DFT results

HSE06 predicts that AgIn5Se8 in P-42m (temperature: 300) has a BTE-predicted c-direction phonon thermal conductivity κph at 300 K in HSE06 of 1.47 W/(m K).
HSE06 gives Rb2HfO3 in Pnma (temperature: 300) a BTE-predicted c-direction phonon thermal conductivity κph at 300 K in HSE06 of 0.79 W/(m K).
HSE06 gives MgAl2O4 in R3m (temperature: 300) a BTE-predicted c-direction phonon thermal conductivity κph at 300 K in HSE06 of 25.88 W/(m K). When MgAl2O4 (spinel, Fd-3m) is measured, the thermal conductivity is 14.6 W/(m K) (298 K).
HSE06 predicts that DyInO3 in P63cm (temperature: 300) has a BTE-predicted c-direction phonon thermal conductivity κph at 300 K in HSE06 of 11.77 W/(m K).
HSE06 predicts that Ag2HgGeTe4 in I-4 (temperature: 300) has a BTE-predicted c-direction phonon thermal conductivity κph at 300 K in HSE06 of 0.76 W/(m K).
HSE06+D3 predicts that InOBr in Pmmn (temperature: 300) has a BTE-predicted c-direction phonon thermal conductivity κph at 300 K in HSE06 of 0.81 W/(m K).
HSE06 gives Sc6TeO12 in R-3 (temperature: 300) a BTE-predicted c-direction phonon thermal conductivity κph at 300 K in HSE06 of 9.52 W/(m K).
HSE06 gives CdInPSe in Pmn21 (temperature: 300) a BTE-predicted c-direction phonon thermal conductivity κph at 300 K in HSE06 of 9.22 W/(m K).
HSE06 gives brannerite-type MgV2O6 in C2/m (temperature: 300) a BTE-predicted c-direction phonon thermal conductivity κph at 300 K in HSE06 of 2.34 W/(m K).
HSE06 predicts that Li2BeSiS4 in Pc (temperature: 300) has a BTE-predicted c-direction phonon thermal conductivity κph at 300 K in HSE06 of 13.83 W/(m K).
HSE06 gives Cs2Mg3Te4 in Ibam (temperature: 300) a BTE-predicted c-direction phonon thermal conductivity κph at 300 K in HSE06 of 0.34 W/(m K).
HSE06 predicts that Ta3O7F in Cmm2 (temperature: 300) has a BTE-predicted c-direction phonon thermal conductivity κph at 300 K in HSE06 of 16.63 W/(m K).
HSE06 gives Sr2GaSbO6 in R-3 (temperature: 300) a BTE-predicted c-direction phonon thermal conductivity κph at 300 K in HSE06 of 2.87 W/(m K).
HSE06 predicts that Sc2GeTe4 in C2/m (temperature: 300) has a BTE-predicted c-direction phonon thermal conductivity κph at 300 K in HSE06 of 0.98 W/(m K).
HSE06 gives La2Sn2O7 in Fd-3m (temperature: 300) a BTE-predicted c-direction phonon thermal conductivity κph at 300 K in HSE06 of 6.47 W/(m K).
HSE06 gives In2Si2O7 in P21/c (temperature: 300) a BTE-predicted c-direction phonon thermal conductivity κph at 300 K in HSE06 of 5.68 W/(m K).
HSE06 predicts that MgZr(BO3)2 in R-3 (temperature: 300) has a BTE-predicted c-direction phonon thermal conductivity κph at 300 K in HSE06 of 7.03 W/(m K).
HSE06 predicts that SrGeTeO6 in P312 (temperature: 300) has a BTE-predicted c-direction phonon thermal conductivity κph at 300 K in HSE06 of 5.47 W/(m K).
HSE06 gives MgZrN2 in R-3m (temperature: 300) a BTE-predicted c-direction phonon thermal conductivity κph at 300 K in HSE06 of 10.97 W/(m K) and a κL enhancement of the isotopically pure crystal over natural abundance at 300 K in HSE06 of 3.47 %.
HSE06 gives Mg3In2S6 in C2/m (temperature: 300) a BTE-predicted c-direction phonon thermal conductivity κph at 300 K in HSE06 of 1.87 W/(m K).
HSE06 predicts that Cu2ZnGeTe3S in Cm (temperature: 300) has a BTE-predicted c-direction phonon thermal conductivity κph at 300 K in HSE06 of 5.26 W/(m K).
HSE06 gives YBiO3 in R3c (temperature: 300) a BTE-predicted c-direction phonon thermal conductivity κph at 300 K in HSE06 of 3.98 W/(m K).